Simulation summary

Compound; System; Functional; Remark; Result
gaseous Mo(CO)2(CNMe); name: dicarbonyl(methyl isocyanide)molybdenum; binary-encounter-Bethe (BEB) theory on G0W0 levels//ωB97X-D3(BJ); not checked against measurements; "peak electron-impact total ionization cross section (TICS) 21.4 Å²; electron kinetic energy at the ionisation cross-section peak (E_peak) 74 eV"
gaseous InMe(NHMe); name: methyl(methylamido)indium; binary-encounter-Bethe (BEB) theory on Hartree-Fock orbitals with an ωB97M-V threshold; this method missed its lab check; peak electron-impact total ionization cross section (TICS) 12.7 Å²
gaseous Te(iPr)F; name: fluoro(isopropyl)tellurium; binary-encounter-Bethe (BEB) theory on Hartree-Fock orbitals with an ωB97M-V threshold; this method missed its lab check; peak electron-impact total ionization cross section (TICS) 13.3 Å²
gaseous SeH(SiH3); name: hydrido(silyl)selenium; binary-encounter-Bethe (BEB) theory on Hartree-Fock orbitals with an ωB97M-V threshold; this method missed its lab check; peak electron-impact total ionization cross section (TICS) 9.02 Å²
gaseous SiCl2I2; name: dichlorodiiodosilane; binary-encounter-Bethe (BEB) theory on Hartree-Fock orbitals with an ωB97M-V threshold; this method missed its lab check; peak electron-impact total ionization cross section (TICS) 18.2 Å²
gaseous Rh(thd); name: (2,2,6,6-tetramethyl-3,5-heptanedionato)rhodium; binary-encounter-Bethe (BEB) theory on G0W0 levels//ωB97X-D3(BJ); "not checked against measurements; a ground state's spin is unsure; spin-contaminated"; "peak electron-impact total ionization cross section (TICS) 42.2 Å²; electron kinetic energy at the ionisation cross-section peak (E_peak) 74 eV"
gaseous SnH2(NH2); name: amidodihydridotin; binary-encounter-Bethe (BEB) theory on G0W0 levels//ωB97X-D3(BJ); this method missed its lab check; peak electron-impact total ionization cross section (TICS) 8.21 Å²
gaseous GeH3(CF3); name: (trifluoromethyl)germane; binary-encounter-Bethe (BEB) theory on G0W0 levels//ωB97X-D3(BJ); this method missed its lab check; peak electron-impact total ionization cross section (TICS) 9.13 Å²
gaseous MoO2H2; name: dihydridodioxomolybdenum; binary-encounter-Bethe (BEB) theory on G0W0 levels//ωB97X-D3(BJ); not checked against measurements; "peak electron-impact total ionization cross section (TICS) 8.23 Å²; electron kinetic energy at the ionisation cross-section peak (E_peak) 88 eV"
gaseous SbS2; name: antimony disulfide; binary-encounter-Bethe (BEB) theory on G0W0 levels//ωB97X-D3(BJ); this method missed its lab check; peak electron-impact total ionization cross section (TICS) 13.0 Å²
gaseous AlF2Cl; name: chlorodifluoroaluminium; binary-encounter-Bethe (BEB) theory on G0W0 levels//ωB97X-D3(BJ); this method missed its lab check; peak electron-impact total ionization cross section (TICS) 7.54 Å²
gaseous AsCl3; name: arsenic trichloride; binary-encounter-Bethe (BEB) theory on Hartree-Fock orbitals with an ωB97M-V threshold; this method missed its lab check; peak electron-impact total ionization cross section (TICS) 12.3 Å²
gaseous SiMe2(OH); name: hydroxodimethylsilicon; binary-encounter-Bethe (BEB) theory on G0W0 levels//ωB97X-D3(BJ); this method missed its lab check; peak electron-impact total ionization cross section (TICS) 11.9 Å²
gaseous LaCl2(SH); name: dichloro(sulfanyl)lanthanum; binary-encounter-Bethe (BEB) theory on G0W0 levels//ωB97X-D3(BJ); not checked against measurements; "peak electron-impact total ionization cross section (TICS) 17.0 Å²; electron kinetic energy at the ionisation cross-section peak (E_peak) 64 eV"
gaseous RuHCl2; name: dichlorohydridoruthenium; binary-encounter-Bethe (BEB) theory on G0W0 levels//ωB97X-D3(BJ); not checked against measurements; "peak electron-impact total ionization cross section (TICS) 12.8 Å²; electron kinetic energy at the ionisation cross-section peak (E_peak) 71 eV"
gaseous Cr(acac)2; name: bis(acetylacetonato)chromium; binary-encounter-Bethe (BEB) theory on G0W0 levels//ωB97X-D3(BJ); not checked against measurements; "peak electron-impact total ionization cross section (TICS) 36.4 Å²; electron kinetic energy at the ionisation cross-section peak (E_peak) 80 eV"
gaseous Ir(dmae); name: (2-dimethylaminoethoxo)iridium; binary-encounter-Bethe (BEB) theory on G0W0 levels//ωB97X-D3(BJ); not checked against measurements; "peak electron-impact total ionization cross section (TICS) 26.6 Å²; electron kinetic energy at the ionisation cross-section peak (E_peak) 70 eV"
gaseous VCl3(NHMe); name: trichloro(methylamido)vanadium; binary-encounter-Bethe (BEB) theory on G0W0 levels//ωB97X-D3(BJ); not checked against measurements; "peak electron-impact total ionization cross section (TICS) 19.2 Å²; electron kinetic energy at the ionisation cross-section peak (E_peak) 73 eV"
gaseous TaCl; name: tantalum monochloride; binary-encounter-Bethe (BEB) theory on G0W0 levels//ωB97X-D3(BJ); "not checked against measurements; a ground state's spin is unsure"; "peak electron-impact total ionization cross section (TICS) 10.4 Å²; electron kinetic energy at the ionisation cross-section peak (E_peak) 56 eV"
gaseous CuCp(NMe3); name: (cyclopentadienyl)(trimethylamine)copper; binary-encounter-Bethe (BEB) theory on G0W0 levels//ωB97X-D3(BJ); not checked against measurements; "peak electron-impact total ionization cross section (TICS) 28.2 Å²; electron kinetic energy at the ionisation cross-section peak (E_peak) 81 eV"
gaseous W(CF3)F5; name: pentafluoro(trifluoromethyl)tungsten; binary-encounter-Bethe (BEB) theory on G0W0 levels//ωB97X-D3(BJ); not checked against measurements; "peak electron-impact total ionization cross section (TICS) 14.6 Å²; electron kinetic energy at the ionisation cross-section peak (E_peak) 118 eV"
gaseous PH(tBu); name: (tert-butyl)hydridophosphorus; binary-encounter-Bethe (BEB) theory on Hartree-Fock orbitals with an ωB97M-V threshold; this method missed its lab check; peak electron-impact total ionization cross section (TICS) 14.6 Å²
gaseous TaCl4(OAc); name: (acetato)tetrachlorotantalum; binary-encounter-Bethe (BEB) theory on G0W0 levels//ωB97X-D3(BJ); not checked against measurements; "peak electron-impact total ionization cross section (TICS) 25.1 Å²; electron kinetic energy at the ionisation cross-section peak (E_peak) 76 eV"
gaseous InMe(nPr); name: methyl(propyl)indium; binary-encounter-Bethe (BEB) theory on G0W0 levels//ωB97X-D3(BJ); this method missed its lab check; peak electron-impact total ionization cross section (TICS) 17.5 Å²